At the MACE-MPA-0 (machine-learned potential) level, HfZr$_{2}$Se$_{6}$ (Immm, orthorhombic) (remark: doubtful: it relaxed to a cell whose proportions differ from the given one's by over 8%) shows a lowest zone-centre optic mode frequency (negative when imaginary) of 55.53 cm⁻¹.
At the PBE level, CaBiI (Fmmm, orthorhombic) (under 6 GPa pressure) shows a distance from bismuth to the furthest atom in its first coordination sphere of 3.088 Å and a volumetric strain of -14.84 %.